Compound	Case	Theory	Remark	Oxygen K-edge XAS onset (0.25 Mb cross-section threshold) [eV]	Absorption-weighted mean photon energy ⟨E⟩ at the O K edge from 528 to 548 eV [eV]	O K-edge NEXAFS peak position (1st of 3) [eV]	Energy of the 2nd of 3 maxima in the oxygen K-edge X-ray absorption spectrum [eV]	Energy of the 3rd of 3 peaks in the O K-edge XAS spectrum [eV]
amorphous InGaZnO4 of low density (5.53 g/cm³)	O atom (neighbours Ga at 1.86 Å (which has 4 O), Zn at 2.01 Å (3 O), Zn at 2.04 Å (4 O), In at 2.56 Å (6 O); 2.45 Å from the defect) at an O vacancy (charge +2; the missing O was bonded to 2 Ga and 2 Zn; nearest metals Zn at 2.1 Å, Ga at 2.3 Å, Ga at 2.4 Å, Zn at 2.4 Å and Ga at 2.9 Å), 1 eV broadening, energy scale calibrated to ZnO's measured peak	r2SCAN with half a core hole	such values missed their lab check; a learned potential made the glass	531.51	538.61	534.7	539.0	544.0